DFT results

Cd2SiGeO6 (R3, No. 146) by DFT-PBEsol → E_mix (ref. CdSiO3 and CdGeO3, both R-3) 4.944 meV per atom